Computed values

r²SCAN shifted to the HSE06 gap gives sodium rhodium nitrite (#166) a refractive index at long wavelengths of 1.82, an electronic permittivity of 3.32, a refractive index at 589 nm of 1.88, a birefringence at long wavelengths of 0.233, a birefringence at 589 nm of 0.249 and a Abbe number of 20.